TlRuBrF5 (P21/m, monoclinic) was studied in r2SCAN+rVV10, where its calculated smallest direct band-gap energy Eg,dir equals 0.85 eV.

MnSbO4 (I41md, tetragonal) was studied in HSE06, where its calculated smallest direct band-gap energy Eg,dir equals 0.94 eV.

Cu2Pd3F10 (P21/c, monoclinic) was studied in HSE06, where its calculated smallest direct band-gap energy Eg,dir equals 3.47 eV.

Within PBE, BeFeO4 (I-4, tetragonal) is found to have a calculated smallest direct band-gap energy Eg,dir of 0.86 eV.